Calculated properties

r2SCAN meta-GGA gives a neutral Ba vacancy defect in FeCaBa$_2$O$_6$ (space group Fm-3m, No. 225) (simulation box of 30 atoms) an average outward movement of the atoms coordinating the defect site of 0.044 Å and a maximum atomic displacement in the host lattice of 0.095 Å.
r2SCAN meta-GGA gives a neutral Pd vacancy defect (next to 8 Au, 2 Mg and 2 Pd) in Au$_5$Pd$_5$Mg$_2$ (space group C2/m, No. 12) (simulation box of 36 atoms) an average outward movement of the atoms coordinating the defect site of -0.030 Å and a maximum atomic displacement in the host lattice of 0.054 Å.
r2SCAN meta-GGA gives a neutral Sn vacancy defect (next to 1 Ge, 1 Si and 2 Sn) in Sn$_3$Ge$_2$Si$_7$ (space group Cm, No. 8) (simulation box of 36 atoms) an average outward movement of the atoms coordinating the defect site of -0.371 Å and a maximum atomic displacement in the host lattice of 0.546 Å.
r2SCAN meta-GGA gives a neutral Y-on-Pt antisite defect (next to 8 Pt and 4 Y) in Pt$_6$CrY (space group P4/mmm, No. 123) (simulation box of 32 atoms) an average outward movement of the atoms coordinating the defect site of 0.038 Å and a maximum atomic displacement in the host lattice of 0.151 Å.
r2SCAN meta-GGA predicts that a neutral Y vacancy (11-fold site) in Y6PdBi2 (space group P31m) (27-atom cell) has an average outward movement of the atoms coordinating the defect site of -0.020 Å and a maximum atomic displacement in the host lattice of 0.322 Å.
DFT (PBEsol) gives a neutral Si vacancy defect in β-cristobalite SiO$_2$ (space group I-42d, No. 122) (simulation box of 24 atoms) an average outward movement of the atoms coordinating the defect site of -0.086 Å and a maximum atomic displacement in the host lattice of 0.297 Å.
r2SCAN meta-GGA predicts that a neutral Sc vacancy defect in Al$_2$Sc$_6$N (space group Fm-3m, No. 225) (simulation box of 36 atoms) has an average outward movement of the atoms coordinating the defect site of 0.100 Å and a maximum atomic displacement in the host lattice of 0.133 Å.
r2SCAN meta-GGA gives a neutral Zn vacancy defect (site 2 of 3) in Zn$_4$Cu$_3$La$_2$Mg (space group P-4m2, No. 115) (simulation box of 40 atoms) an average outward movement of the atoms coordinating the defect site of -0.046 Å and a maximum atomic displacement in the host lattice of 0.093 Å.
r2SCAN meta-GGA predicts that a neutral Cu vacancy in Ag2CuSiS4 (space group I-4) (32-atom cell) has an average outward movement of the atoms coordinating the defect site of -0.044 Å and a maximum atomic displacement in the host lattice of 0.123 Å.
r2SCAN meta-GGA gives a neutral Rh vacancy defect (site 1 of 2) in PtRh$_3$ (space group I4/mmm, No. 139) (simulation box of 32 atoms) an average outward movement of the atoms coordinating the defect site of -0.023 Å and a maximum atomic displacement in the host lattice of 0.054 Å.
DFT (PBEsol) gives a neutral Se vacancy defect (next to 6 In) in Ga$_2$In$_5$Te$_5$Se$_2$ (space group P1, No. 1) (simulation box of 42 atoms) an average outward movement of the atoms coordinating the defect site of -0.303 Å and a maximum atomic displacement in the host lattice of 0.891 Å.
r2SCAN meta-GGA gives a neutral Y vacancy (site 3 of 3) in Y5PdCu4 (space group P4/mmm) (40-atom cell) an average outward movement of the atoms coordinating the defect site of 0.248 Å and a maximum atomic displacement in the host lattice of 0.518 Å.
r2SCAN meta-GGA gives a neutral In vacancy defect in Ga$_3$In$_2$Sb$_5$ (space group I-4m2, No. 119) (simulation box of 30 atoms) an average outward movement of the atoms coordinating the defect site of -0.399 Å and a maximum atomic displacement in the host lattice of 0.464 Å.
r2SCAN meta-GGA gives a neutral Al-on-Mg antisite defect in AlFeMgO$_4$ (space group Imma, No. 74) (simulation box of 28 atoms) an average outward movement of the atoms coordinating the defect site of -0.116 Å and a maximum atomic displacement in the host lattice of 0.123 Å.
DFT (PBEsol) gives a neutral Al vacancy defect in AlGaCaS$_4$ (space group Cmcm, No. 63) (simulation box of 56 atoms) an average outward movement of the atoms coordinating the defect site of 0.097 Å and a maximum atomic displacement in the host lattice of 0.750 Å.
r2SCAN meta-GGA predicts that a neutral Mg vacancy (6-fold site) in Mg2GaAl3O8 (space group R3m) (56-atom cell) has an average outward movement of the atoms coordinating the defect site of 0.047 Å and a maximum atomic displacement in the host lattice of 0.069 Å.
DFT (PBEsol) gives a neutral U vacancy defect in UAsSb (space group P4/nmm, No. 129) (simulation box of 24 atoms) an average outward movement of the atoms coordinating the defect site of -0.036 Å and a maximum atomic displacement in the host lattice of 0.076 Å.
r2SCAN meta-GGA predicts that a neutral Ag vacancy defect in Cu$_9$Ag$_2$Ca (space group C2/m, No. 12) (simulation box of 36 atoms) has an average outward movement of the atoms coordinating the defect site of -0.004 Å and a maximum atomic displacement in the host lattice of 0.063 Å.
r2SCAN meta-GGA predicts that a neutral Mg vacancy defect (13-fold site) in Ga$_2$CuMg$_6$ (space group P-62m, No. 189) (simulation box of 27 atoms) has an average outward movement of the atoms coordinating the defect site of -0.054 Å and a maximum atomic displacement in the host lattice of 0.175 Å.
r2SCAN meta-GGA predicts that a neutral V vacancy in VCr3 (space group P4/mmm) (32-atom cell) has an average outward movement of the atoms coordinating the defect site of -0.054 Å and a maximum atomic displacement in the host lattice of 0.054 Å.
r2SCAN meta-GGA predicts that a neutral Zn vacancy defect (site 1 of 3) in Zn$_3$CdSe$_4$ (space group R3m, No. 160) (simulation box of 32 atoms) has an average outward movement of the atoms coordinating the defect site of -0.040 Å and a maximum atomic displacement in the host lattice of 0.100 Å.
DFT (PBEsol) gives a neutral In-on-P antisite (site 1 of 4) in In2GaP3 (space group Pmm2) (24-atom cell) an average outward movement of the atoms coordinating the defect site of 0.166 Å and a maximum atomic displacement in the host lattice of 0.180 Å.
r2SCAN meta-GGA gives a neutral Sc-on-Pt antisite (4-fold site) in La2ScPt3Si4 (space group P-4m2) (30-atom cell) an average outward movement of the atoms coordinating the defect site of 0.064 Å and a maximum atomic displacement in the host lattice of 0.135 Å.
r2SCAN meta-GGA gives a neutral Al-on-Ni antisite defect (next to 6 Al and 3 Hf) in Al$_4$Ni$_2$HfY (space group Amm2, No. 38) (simulation box of 32 atoms) an average outward movement of the atoms coordinating the defect site of 0.108 Å and a maximum atomic displacement in the host lattice of 0.187 Å.